First-principles data

* diantimony trisulfide (Sb2S3) in C2/m, 2D form, 2 layers: PBE+D3(BJ) mean distance to the nearest neighbour 2.508 Å, height between the outermost atoms 15.62 Å, mean spacing of the layers 9.004 Å
* hcp nickel(10-10) slab, 12.9 Å film: DFT (PBE) mean distance to the nearest neighbour 2.452 Å, distance between the film's outermost nuclei 11.25 Å, shortest distance between two atoms 2.411 Å